Computed values

scalar-relativistic CCSD(T) run on isolated neutral Hf–Hg atom pair, lowest electronic state found, classical scattering by the repulsive part of the potential, by centre-of-mass energy (remark: not checked against measurements) finished: momentum-transfer cross section at 100 eV = 5.66 Å², momentum-transfer cross section at 300 eV = 3.71 Å²